Simulation summary

formula	functional	r(In–N) for the bond formed in the first product [Å]	Mayer bond order of the new In-N bond in the first product	net atomic charge of In in the first product by Hirshfeld partitioning [e]	interatomic distance R(H-C) of the newly created bond in the second product [Å]	Mayer bond order of the new H-C bond in the second product
In(CH3)3 + (CH3)2NNH2 → In(CH3N(CH3)NH)(CH3)2 + CH4 (protonolysis, gas phase)	ωB97X-D3(BJ)	2.03	0.99	0.60	1.10	1.00